| Formula | Symmetry | Functional | Remark | Enthalpy of mixing ΔH_mix from the P-42m end members Hf₃ZrO₈ and Ti₃ZrO₈ [meV per atom] |
|---|---|---|---|---|
| HfTi2ZrO8 | P422 | DFT-r2SCAN | doubtful: the cell and its end members may not have kept one structure | -44.61 |